Computed values

Task: estimate the GGA-PBEsol result for the (10-10) surface of Ca2Pd6Ge3 in P-62m (18.9 Å film).
Answer: specific surface energy 1.06 J m-2

Task: estimate the r²SCAN result for a neutral vanadium monovacancy (v_V) in hexagonal Ta3VN4 in No. 187 (32-atom host supercell, chemical potentials taken from the elemental phases).
Answer: defect formation enthalpy ΔH_f 4.12 eV

Task: estimate the HSE result for rhombohedral Nb7Rh6 in No. 166.
Answer: calculated band gap 0.00 eV

Task: estimate the r²SCAN result for orthorhombic In4GaAs2Sb3 in No. 44.
Answer: atomic volume 31.2 Å³ per atom